Relaxed structures from a DFT study of Al(CH3CH(CH2)CH3)2Cp adsorbed on Al/Ru-terminated RuAl(110)

They can include metastable forms and reference structures, such as a clean host or a free molecule. Learned potentials proposed many of the starting structures, and made any amorphous part.

A slab (Al57C13H23Ru56), relaxed in rev-vdW-DF2 with the first 56 atoms held:
149
Lattice="14.6617 0 0 -4.8872 12.0953 0 0 0 25" pbc="T T F"
Al 3.665 0 6
Al 10.996 0 6
Ru 1.222 0.864 6
Ru 8.553 0.864 6
Al 6.109 1.728 6
Al 13.44 1.728 6
Ru 3.665 2.592 6
Ru 10.996 2.592 6
Al 1.222 3.456 6
Al 8.553 3.456 6
Ru -1.222 4.32 6
Ru 6.109 4.32 6
Al 3.665 5.184 6
Al 10.996 5.184 6
Ru 1.222 6.048 6
Ru 8.553 6.048 6
Al -1.222 6.912 6
Al 6.109 6.912 6
Ru 3.665 7.776 6
Ru 10.996 7.776 6
Al 1.222 8.639 6
Al 8.553 8.639 6
Ru -1.222 9.503 6
Ru 6.109 9.503 6
Al -3.665 10.367 6
Al 3.665 10.367 6
Ru 1.222 11.231 6
Ru 8.553 11.231 6
Al 0 0 8.116
Al 7.331 0 8.116
Ru 4.887 0.864 8.116
Ru 12.218 0.864 8.116
Al 2.444 1.728 8.116
Al 9.774 1.728 8.116
Ru 0 2.592 8.116
Ru 7.331 2.592 8.116
Al 4.887 3.456 8.116
Al 12.218 3.456 8.116
Ru 2.444 4.32 8.116
Ru 9.774 4.32 8.116
Al 0 5.184 8.116
Al 7.331 5.184 8.116
Ru -2.444 6.048 8.116
Ru 4.887 6.048 8.116
Al 2.444 6.912 8.116
Al 9.774 6.912 8.116
Ru 0 7.776 8.116
Ru 7.331 7.776 8.116
Al -2.444 8.639 8.116
Al 4.887 8.639 8.116
Ru 2.444 9.503 8.116
Ru 9.774 9.503 8.116
Al 0 10.367 8.116
Al 7.331 10.367 8.116
Ru -2.444 11.231 8.116
Ru 4.887 11.231 8.116
Ru 1.237 0.859 10.229
Ru 8.558 0.876 10.197
Al 6.11 1.736 10.231
Al 13.453 1.735 10.204
Ru 3.667 2.575 10.233
Ru 11.001 2.588 10.208
Al 8.554 3.459 10.216
Ru -1.228 4.327 10.216
Ru 6.11 4.327 10.217
Al 3.647 5.172 10.202
Al 10.991 5.182 10.195
Ru 8.553 6.048 10.211
Ru 1.211 6.064 10.219
Al -1.234 6.919 10.195
Al 6.115 6.918 10.196
Ru 3.67 7.771 10.21
Ru 10.977 7.774 10.194
Al 8.54 8.638 10.211
Al 1.224 8.653 10.195
Ru -1.228 9.51 10.203
Ru 6.105 9.504 10.212
Al -3.659 10.377 10.22
Al 3.665 10.37 10.209
Ru 1.218 11.244 10.199
Ru 8.55 11.23 10.214
Al 6.102 12.091 10.194
Al 1.22 3.464 10.282
Al -1.222 12.089 10.296
Al 0.005 0.027 12.327
Ru 12.2 0.839 12.275
Al 2.427 1.746 12.31
Al 9.78 1.733 12.335
Ru 7.354 2.604 12.323
Al 12.214 3.432 12.328
Al 4.868 3.455 12.328
Ru 9.803 4.341 12.296
Al 0.001 5.183 12.299
Al 7.344 5.179 12.347
Ru 4.903 6.049 12.271
Ru 12.206 6.039 12.284
Al 2.456 6.908 12.329
Al 9.758 6.924 12.347
Ru 0.004 7.781 12.282
Ru 7.309 7.762 12.311
Al -2.451 8.59 12.268
Al 4.876 8.642 12.349
Ru 2.432 9.484 12.293
Ru 9.763 9.502 12.282
Al -0.004 10.385 12.289
Ru 4.915 11.227 12.304
Al 2.507 12.063 12.271
Ru 4.978 0.874 12.438
Ru -0.026 2.582 12.432
Ru 2.45 4.339 12.45
Al 7.343 10.349 12.352
Ru -2.477 11.152 12.457
H 6.009 0.796 14.1
H -3.074 10.289 14.265
Al 3.329 0.524 14.44
C 0.175 3.526 14.448
C 1.359 4.425 14.441
C 0.643 2.171 14.539
H 7.392 2.608 14.521
C 2.541 3.615 14.549
C 2.137 2.174 14.827
H -0.949 8.613 14.795
H -0.776 3.861 14.867
H 1.294 5.435 14.852
C 5.238 0.853 14.96
H 0.02 1.401 14.999
H 3.428 4.02 15.035
C -2.597 10.995 15.024
H 0.081 10.008 15.195
H 5.084 2.985 15.32
H -3.505 11.449 15.466
H 0.668 12.046 15.517
C 7.12 2.439 15.599
C -0.69 9.334 15.597
C 5.633 2.123 15.739
H -3.296 8.402 15.835
H 2.242 2.02 15.933
H 7.75 1.608 15.958
H 7.406 3.361 16.128
C -1.931 10.079 16.086
H -0.234 8.756 16.416
C -2.955 9.08 16.637
H -1.611 10.734 16.921
H -3.841 9.594 17.039
C 5.245 1.983 17.213
H 4.167 1.787 17.329
H -2.524 8.461 17.439
H 5.788 1.143 17.677
H 5.486 2.895 17.779

A slab (Al57C13H23Ru56), relaxed in rev-vdW-DF2 with the first 56 atoms held:
149
Lattice="14.6617 0 0 -4.8872 12.0953 0 0 0 25" pbc="T T F"
Al 3.665 0 6
Al 10.996 0 6
Ru 1.222 0.864 6
Ru 8.553 0.864 6
Al 6.109 1.728 6
Al 13.44 1.728 6
Ru 3.665 2.592 6
Ru 10.996 2.592 6
Al 1.222 3.456 6
Al 8.553 3.456 6
Ru -1.222 4.32 6
Ru 6.109 4.32 6
Al 3.665 5.184 6
Al 10.996 5.184 6
Ru 1.222 6.048 6
Ru 8.553 6.048 6
Al -1.222 6.912 6
Al 6.109 6.912 6
Ru 3.665 7.776 6
Ru 10.996 7.776 6
Al 1.222 8.639 6
Al 8.553 8.639 6
Ru -1.222 9.503 6
Ru 6.109 9.503 6
Al -3.665 10.367 6
Al 3.665 10.367 6
Ru 1.222 11.231 6
Ru 8.553 11.231 6
Al 0 0 8.116
Al 7.331 0 8.116
Ru 4.887 0.864 8.116
Ru 12.218 0.864 8.116
Al 2.444 1.728 8.116
Al 9.774 1.728 8.116
Ru 0 2.592 8.116
Ru 7.331 2.592 8.116
Al 4.887 3.456 8.116
Al 12.218 3.456 8.116
Ru 2.444 4.32 8.116
Ru 9.774 4.32 8.116
Al 0 5.184 8.116
Al 7.331 5.184 8.116
Ru -2.444 6.048 8.116
Ru 4.887 6.048 8.116
Al 2.444 6.912 8.116
Al 9.774 6.912 8.116
Ru 0 7.776 8.116
Ru 7.331 7.776 8.116
Al -2.444 8.639 8.116
Al 4.887 8.639 8.116
Ru 2.444 9.503 8.116
Ru 9.774 9.503 8.116
Al 0 10.367 8.116
Al 7.331 10.367 8.116
Ru -2.444 11.231 8.116
Ru 4.887 11.231 8.116
Ru 1.238 0.859 10.229
Ru 8.558 0.876 10.197
Al 6.11 1.736 10.231
Al 13.453 1.735 10.204
Ru 3.667 2.575 10.234
Ru 11.001 2.588 10.208
Al 8.554 3.459 10.216
Ru -1.228 4.327 10.216
Ru 6.11 4.327 10.217
Al 3.647 5.172 10.202
Al 10.991 5.182 10.195
Ru 8.552 6.048 10.21
Ru 1.211 6.064 10.219
Al -1.234 6.919 10.195
Al 6.115 6.918 10.196
Ru 3.67 7.771 10.21
Ru 10.977 7.774 10.194
Al 8.54 8.638 10.212
Al 1.224 8.653 10.196
Ru -1.228 9.51 10.203
Ru 6.105 9.504 10.212
Al -3.659 10.377 10.22
Al 3.665 10.37 10.209
Ru 1.218 11.244 10.198
Ru 8.549 11.23 10.214
Al 6.102 12.091 10.194
Al 1.22 3.464 10.282
Al -1.222 12.089 10.295
Al 0.004 0.028 12.325
Ru 12.199 0.838 12.275
Al 2.428 1.745 12.313
Al 9.78 1.734 12.334
Ru 7.353 2.604 12.323
Al 12.214 3.431 12.328
Al 4.868 3.455 12.328
Ru 9.803 4.341 12.296
Al 0.001 5.183 12.299
Al 7.344 5.179 12.347
Ru 4.903 6.049 12.271
Ru 12.206 6.038 12.284
Al 2.456 6.908 12.33
Al 9.758 6.924 12.347
Ru 0.003 7.781 12.283
Ru 7.309 7.762 12.311
Al -2.451 8.589 12.266
Al 4.877 8.642 12.349
Ru 2.432 9.484 12.293
Ru 9.763 9.502 12.282
Al -0.004 10.385 12.288
Ru 4.915 11.227 12.304
Al 2.508 12.063 12.271
Ru 4.979 0.873 12.438
Ru -0.026 2.582 12.431
Ru 2.45 4.338 12.45
Al 7.343 10.349 12.352
Ru -2.479 11.15 12.456
H 6.009 0.792 14.1
H -3.082 10.301 14.244
Al 3.331 0.52 14.441
C 0.176 3.524 14.448
C 1.36 4.423 14.441
C 0.643 2.169 14.537
H 7.4 2.601 14.516
C 2.542 3.612 14.548
C 2.138 2.172 14.825
H -0.934 8.615 14.766
H -0.775 3.858 14.868
H 1.296 5.432 14.854
C 5.239 0.854 14.961
H 0.021 1.399 14.997
H 3.43 4.016 15.035
C -2.6 10.992 15.017
H 0.078 10.011 15.21
H 5.092 2.988 15.309
H -3.507 11.444 15.461
H 0.671 12.048 15.521
C 7.126 2.436 15.594
C -0.696 9.323 15.586
C 5.637 2.127 15.734
H -3.301 8.372 15.744
H 2.244 2.016 15.93
H 7.752 1.604 15.956
H 7.414 3.359 16.12
C -1.951 10.05 16.066
H -0.25 8.732 16.402
C -2.981 9.031 16.57
H -1.652 10.685 16.924
H 10.784 9.53 16.966
C 5.247 1.997 17.208
H 4.167 1.807 17.323
H -2.563 8.393 17.365
H 5.786 1.158 17.678
H 5.491 2.913 17.768

A slab (Al57C13H23Ru56), relaxed in rev-vdW-DF2 with the first 56 atoms held:
149
Lattice="14.6617 0 0 -4.8872 12.0953 0 0 0 25" pbc="T T F"
Al 3.665 0 6
Al 10.996 0 6
Ru 1.222 0.864 6
Ru 8.553 0.864 6
Al 6.109 1.728 6
Al 13.44 1.728 6
Ru 3.665 2.592 6
Ru 10.996 2.592 6
Al 1.222 3.456 6
Al 8.553 3.456 6
Ru -1.222 4.32 6
Ru 6.109 4.32 6
Al 3.665 5.184 6
Al 10.996 5.184 6
Ru 1.222 6.048 6
Ru 8.553 6.048 6
Al -1.222 6.912 6
Al 6.109 6.912 6
Ru 3.665 7.776 6
Ru 10.996 7.776 6
Al 1.222 8.639 6
Al 8.553 8.639 6
Ru -1.222 9.503 6
Ru 6.109 9.503 6
Al -3.665 10.367 6
Al 3.665 10.367 6
Ru 1.222 11.231 6
Ru 8.553 11.231 6
Al 0 0 8.116
Al 7.331 0 8.116
Ru 4.887 0.864 8.116
Ru 12.218 0.864 8.116
Al 2.444 1.728 8.116
Al 9.774 1.728 8.116
Ru 0 2.592 8.116
Ru 7.331 2.592 8.116
Al 4.887 3.456 8.116
Al 12.218 3.456 8.116
Ru 2.444 4.32 8.116
Ru 9.774 4.32 8.116
Al 0 5.184 8.116
Al 7.331 5.184 8.116
Ru -2.444 6.048 8.116
Ru 4.887 6.048 8.116
Al 2.444 6.912 8.116
Al 9.774 6.912 8.116
Ru 0 7.776 8.116
Ru 7.331 7.776 8.116
Al -2.444 8.639 8.116
Al 4.887 8.639 8.116
Ru 2.444 9.503 8.116
Ru 9.774 9.503 8.116
Al 0 10.367 8.116
Al 7.331 10.367 8.116
Ru -2.444 11.231 8.116
Ru 4.887 11.231 8.116
Al 10.998 0.004 10.216
Ru 1.217 0.873 10.218
Ru 8.554 0.869 10.218
Al 6.09 1.716 10.203
Al 13.434 1.728 10.197
Ru 3.656 2.606 10.219
Ru 10.995 2.595 10.212
Al 1.209 3.465 10.189
Al 8.557 3.46 10.195
Ru -1.242 4.321 10.198
Ru 6.114 4.314 10.21
Al 3.669 5.199 10.194
Al 10.991 5.191 10.224
Ru 8.548 6.044 10.21
Ru 1.214 6.059 10.203
Al -1.224 6.918 10.234
Al 6.106 6.913 10.21
Ru 3.659 7.788 10.201
Ru 10.99 7.779 10.213
Al 8.542 8.633 10.195
Ru -1.209 9.498 10.217
Ru 6.112 9.515 10.199
Al -3.651 10.379 10.199
Al 3.664 10.373 10.238
Ru 1.227 11.22 10.223
Ru 8.557 11.226 10.207
Al 3.663 0.007 10.284
Al 1.223 8.637 10.294
Ru 12.246 0.882 12.298
Al 2.451 1.716 12.3
Al 9.788 1.72 12.345
Ru -0.001 2.588 12.283
Ru 7.345 2.588 12.272
Al 4.901 3.448 12.331
Ru 2.449 4.321 12.272
Ru 9.75 4.303 12.306
Al 0 5.134 12.268
Al 7.319 5.182 12.349
Ru 4.876 6.024 12.298
Ru 12.219 6.042 12.33
Al 2.447 6.921 12.297
Al 9.783 6.893 12.334
Ru 7.352 7.767 12.306
Al 4.94 8.608 12.274
Al -2.428 8.66 12.309
Ru 9.765 9.484 12.268
Al -0.018 10.391 12.269
Al 7.341 10.367 12.334
Ru 4.914 11.241 12.325
Al 2.43 12.088 12.332
Al 9.769 12.079 12.326
Al 12.206 3.466 12.351
Ru -2.474 11.21 12.447
Ru 4.904 0.873 12.458
Ru -0.03 7.721 12.45
Ru 2.515 9.515 12.451
H 3.533 9.415 14.104
H -0.107 6.616 14.175
C 2.607 0.143 14.44
C 3.817 1.009 14.437
Al 0.815 9.212 14.467
H 4.958 11.206 14.514
C 4.971 0.164 14.573
H -2.446 6.343 14.634
C -1.854 10.873 14.57
H 1.66 0.512 14.84
H 3.775 2.023 14.842
C 2.748 9.51 14.948
C -0.367 10.838 14.897
C 0.13 7.384 14.987
H -2.655 8.09 14.977
H -2.513 10.144 15.045
H 5.868 0.555 15.054
H 2.662 11.644 15.311
H 1.087 6.973 15.363
C -2.379 7.129 15.433
H 3.017 8.593 15.511
C 4.68 11.037 15.591
C 3.184 10.765 15.729
H 5.286 10.187 15.944
C -0.98 7.147 16.039
H -0.3 10.738 16.011
H -0.754 4.983 16.067
H 4.992 11.949 16.125
H 11.514 6.875 16.179
C -0.721 5.827 16.777
H -0.955 7.968 16.784
C 2.791 10.636 17.203
H 0.27 5.825 17.255
H 1.708 10.474 17.317
H -1.478 5.646 17.556
H 3.308 9.78 17.667
H 3.06 11.54 17.769

A slab (Al57C13H23Ru56), relaxed in rev-vdW-DF2 with the first 56 atoms held:
149
Lattice="14.6617 0 0 -4.8872 12.0953 0 0 0 25" pbc="T T F"
Al 3.665 0 6
Al 10.996 0 6
Ru 1.222 0.864 6
Ru 8.553 0.864 6
Al 6.109 1.728 6
Al 13.44 1.728 6
Ru 3.665 2.592 6
Ru 10.996 2.592 6
Al 1.222 3.456 6
Al 8.553 3.456 6
Ru -1.222 4.32 6
Ru 6.109 4.32 6
Al 3.665 5.184 6
Al 10.996 5.184 6
Ru 1.222 6.048 6
Ru 8.553 6.048 6
Al -1.222 6.912 6
Al 6.109 6.912 6
Ru 3.665 7.776 6
Ru 10.996 7.776 6
Al 1.222 8.639 6
Al 8.553 8.639 6
Ru -1.222 9.503 6
Ru 6.109 9.503 6
Al -3.665 10.367 6
Al 3.665 10.367 6
Ru 1.222 11.231 6
Ru 8.553 11.231 6
Al 0 0 8.116
Al 7.331 0 8.116
Ru 4.887 0.864 8.116
Ru 12.218 0.864 8.116
Al 2.444 1.728 8.116
Al 9.774 1.728 8.116
Ru 0 2.592 8.116
Ru 7.331 2.592 8.116
Al 4.887 3.456 8.116
Al 12.218 3.456 8.116
Ru 2.444 4.32 8.116
Ru 9.774 4.32 8.116
Al 0 5.184 8.116
Al 7.331 5.184 8.116
Ru -2.444 6.048 8.116
Ru 4.887 6.048 8.116
Al 2.444 6.912 8.116
Al 9.774 6.912 8.116
Ru 0 7.776 8.116
Ru 7.331 7.776 8.116
Al -2.444 8.639 8.116
Al 4.887 8.639 8.116
Ru 2.444 9.503 8.116
Ru 9.774 9.503 8.116
Al 0 10.367 8.116
Al 7.331 10.367 8.116
Ru -2.444 11.231 8.116
Ru 4.887 11.231 8.116
Al 3.673 0.016 10.194
Al 10.991 0.008 10.224
Ru 1.217 0.869 10.202
Ru 8.547 0.862 10.212
Al 6.103 1.731 10.21
Al 13.437 1.732 10.231
Ru 3.652 2.61 10.201
Ru 10.989 2.596 10.216
Al 8.541 3.451 10.195
Ru -1.216 4.308 10.209
Ru 6.109 4.333 10.203
Al 3.656 5.185 10.241
Al 11.014 5.196 10.211
Ru 1.23 6.046 10.205
Ru 8.559 6.042 10.212
Al 6.115 6.917 10.223
Ru 3.668 7.778 10.224
Ru 10.992 7.781 10.218
Al 1.203 8.633 10.204
Al 8.548 8.637 10.197
Ru -1.231 9.519 10.219
Ru 6.109 9.508 10.214
Al -3.678 10.373 10.191
Al 3.672 10.371 10.193
Ru 1.229 11.226 10.211
Ru 8.535 11.231 10.198
Al 1.22 3.453 10.286
Al -1.228 6.92 10.283
Al -0.014 5.224 12.21
Ru 4.872 0.847 12.301
Ru 12.218 0.865 12.326
Al 2.445 1.742 12.285
Al 9.781 1.706 12.343
Ru 7.348 2.588 12.304
Al 4.927 3.424 12.281
Al 12.23 3.481 12.325
Ru 9.758 4.296 12.275
Al 7.332 5.194 12.343
Ru 4.891 6.037 12.323
Al 2.411 6.897 12.327
Al 9.786 6.887 12.332
Ru 7.374 7.8 12.306
Al -2.439 8.631 12.298
Ru 2.467 9.501 12.27
Ru 9.771 9.498 12.284
Al 0.018 10.364 12.329
Ru -2.438 11.235 12.271
Ru 4.862 11.21 12.307
Al 9.771 12.051 12.276
Al 7.316 0.002 12.351
Ru -0.027 2.549 12.428
Al 4.914 8.617 12.352
Al 7.319 10.385 12.351
Ru 2.502 4.331 12.508
Ru 12.214 6.03 12.467
Ru 0.017 7.793 12.46
H 0.068 1.519 14.191
H 4.701 5.698 14.266
Al 0.836 4.085 14.373
C -1.052 7.929 14.448
C -2.242 7.039 14.463
C -1.787 5.686 14.603
C 0.121 7.111 14.589
H 12.409 1.185 14.778
C 3.012 4.358 14.766
H -1.114 8.947 14.839
H 3.421 3.34 14.872
C -0.296 5.687 14.944
H 11.466 7.389 14.863
C 0.332 2.26 15.027
H 12.228 2.922 15.14
H 12.229 4.943 15.07
H 2.931 7.203 15.119
H 1.009 7.528 15.063
C 4.109 5.369 15.185
H 1.317 1.849 15.328
C 12.514 1.956 15.579
H 5.591 3.818 15.595
H 2.315 4.399 15.665
C 3.572 6.646 15.817
H 9.303 11.897 16.046
C -0.72 1.963 16.122
C 5.142 4.694 16.09
H -0.241 5.611 16.059
H 4.397 7.314 16.105
H 11.783 1.706 16.362
H 5.952 5.391 16.353
H 2.986 6.412 16.723
C 14.246 0.616 16.789
H -0.661 2.753 16.896
H 4.663 4.351 17.023
H 0.595 0.604 17.224
H 13.525 0.392 17.591

A slab (Al57C13H23Ru56), relaxed in rev-vdW-DF2 with the first 56 atoms held:
149
Lattice="14.6617 0 0 -4.8872 12.0953 0 0 0 25" pbc="T T F"
Al 3.665 0 6
Al 10.996 0 6
Ru 1.222 0.864 6
Ru 8.553 0.864 6
Al 6.109 1.728 6
Al 13.44 1.728 6
Ru 3.665 2.592 6
Ru 10.996 2.592 6
Al 1.222 3.456 6
Al 8.553 3.456 6
Ru -1.222 4.32 6
Ru 6.109 4.32 6
Al 3.665 5.184 6
Al 10.996 5.184 6
Ru 1.222 6.048 6
Ru 8.553 6.048 6
Al -1.222 6.912 6
Al 6.109 6.912 6
Ru 3.665 7.776 6
Ru 10.996 7.776 6
Al 1.222 8.639 6
Al 8.553 8.639 6
Ru -1.222 9.503 6
Ru 6.109 9.503 6
Al -3.665 10.367 6
Al 3.665 10.367 6
Ru 1.222 11.231 6
Ru 8.553 11.231 6
Al 0 0 8.116
Al 7.331 0 8.116
Ru 4.887 0.864 8.116
Ru 12.218 0.864 8.116
Al 2.444 1.728 8.116
Al 9.774 1.728 8.116
Ru 0 2.592 8.116
Ru 7.331 2.592 8.116
Al 4.887 3.456 8.116
Al 12.218 3.456 8.116
Ru 2.444 4.32 8.116
Ru 9.774 4.32 8.116
Al 0 5.184 8.116
Al 7.331 5.184 8.116
Ru -2.444 6.048 8.116
Ru 4.887 6.048 8.116
Al 2.444 6.912 8.116
Al 9.774 6.912 8.116
Ru 0 7.776 8.116
Ru 7.331 7.776 8.116
Al -2.444 8.639 8.116
Al 4.887 8.639 8.116
Ru 2.444 9.503 8.116
Ru 9.774 9.503 8.116
Al 0 10.367 8.116
Al 7.331 10.367 8.116
Ru -2.444 11.231 8.116
Ru 4.887 11.231 8.116
Ru 1.232 0.857 10.224
Ru 8.557 0.875 10.199
Al 6.108 1.732 10.238
Al 13.454 1.737 10.201
Ru 3.671 2.581 10.224
Ru 11.001 2.587 10.208
Al 8.555 3.459 10.216
Ru -1.227 4.33 10.218
Ru 6.112 4.325 10.219
Al 3.65 5.173 10.197
Al 10.99 5.182 10.196
Ru 8.55 6.049 10.21
Ru 1.213 6.062 10.219
Al -1.233 6.922 10.188
Al 6.113 6.915 10.193
Ru 3.671 7.771 10.21
Ru 10.979 7.775 10.197
Al 8.546 8.644 10.218
Al 1.225 8.654 10.194
Ru -1.229 9.515 10.202
Ru 6.105 9.501 10.211
Al -3.668 10.373 10.237
Al 3.663 10.37 10.21
Ru 1.214 11.243 10.203
Ru 8.549 11.231 10.216
Al 6.101 12.089 10.197
Al 3.667 -0.001 10.292
Al 1.22 3.463 10.281
Al 0.008 0.015 12.332
Ru 12.209 0.846 12.273
Al 9.787 1.727 12.335
Al 2.426 1.757 12.275
Ru 7.359 2.6 12.326
Al 4.879 3.445 12.331
Al 12.214 3.438 12.326
Ru 9.803 4.337 12.298
Al 0.01 5.171 12.3
Al 7.346 5.175 12.347
Ru -2.442 6.046 12.279
Ru 4.901 6.044 12.269
Al 2.456 6.911 12.327
Al 9.764 6.917 12.339
Ru 0.001 7.776 12.272
Ru 7.305 7.756 12.302
Al -2.446 8.599 12.27
Al 4.874 8.639 12.349
Ru 2.43 9.483 12.297
Ru 9.756 9.494 12.325
Al -0.005 10.375 12.305
Al 7.337 10.353 12.343
Ru 4.906 11.224 12.306
Al 2.495 12.066 12.274
Ru -0.024 2.578 12.443
Ru 2.472 4.34 12.445
Ru -2.476 11.18 12.45
Ru 4.957 0.874 12.451
H 5.973 0.748 14.113
H -2.68 10.175 14.109
C 0.179 3.643 14.423
C 1.394 4.503 14.422
Al 3.258 0.585 14.477
H 7.397 2.546 14.519
H 9.811 9.431 14.518
C 0.599 2.275 14.561
C 2.544 3.651 14.56
H -0.764 4.016 14.828
H 1.356 5.517 14.828
C 2.088 2.233 14.884
C 5.192 0.845 14.957
H -0.066 1.556 15.041
H 3.443 4.039 15.041
C -2.509 10.939 14.958
H 5.106 2.977 15.333
H -4.489 11.727 15.348
H -1.722 10.387 15.511
H 0.563 12.019 15.516
C 7.127 2.372 15.597
C 10.07 9.618 15.596
C 5.632 2.097 15.743
C -3.833 10.934 15.749
H 7.735 1.52 15.942
H 10.672 8.757 15.931
H 2.159 2.134 15.998
H 7.441 3.28 16.135
H 9.112 9.62 16.138
C 5.246 1.96 17.218
C -3.568 11.24 17.226
H 1.835 0.11 17.35
H 4.163 1.796 17.337
H 5.766 1.102 17.676
H -2.93 10.461 17.674
H 5.517 2.862 17.787
H -4.506 11.281 17.8
